Crystal & Method & Remark & Hole effective mass (harmonic mean over directions) [m₀] \\
\hline
cubic CdF$_2$ & PBE+SOC & doubtful & 2.773 \\